Simulation summary

| Crystal | Symmetry | System | Functional | Result |
|---|---|---|---|---|
| HgAs2O6 | P63/mcm, no. 193 | - | DFT-r2SCAN | density 7.15 g/cm³; energy above competing phases -53 meV/atom; cohesive energy 3.72 eV/atom |
| BiThO3(IO3) | Pbca, no. 61 | - | DFT-r2SCAN | electronic permittivity 5.03 |
| Ba2MgMoO6 | Fm-3m | - | r2SCAN+rVV10 | bulk modulus 140 GPa |
| RbAu3Te2 | P-3m1, no. 164 | - | DFT-r2SCAN | electronic permittivity 7.05 |
| Sb(NH2)S | Immm, no. 71 | - | HSE06+D3 | calculated least direct gap 0.80 eV; density 4.01 g/cm³ |
| CaCu3Zn2 | P6/mmm, no. 191 | wavelength: 800, thickness: 10 | PBEsol, from the optical spectrum | plasma energy of the free electrons 6.92 eV |
| Y3ZrH12 | Imm2 | - | DFT-r2SCAN | magnetic moment 0.00 μB/atom |
| Li2MgSiS4 | I-42m, no. 121 | - | DFT-r2SCAN | magnetic moment 0.00 μB/atom |